Computed values

rhombohedral K2SBr3I3 (space group R3m) | PBEsol | volume 34 Å³ per atom
cubic Sn4SeS3 (space group Pm-3m) | PBE | volume 26 Å³ per atom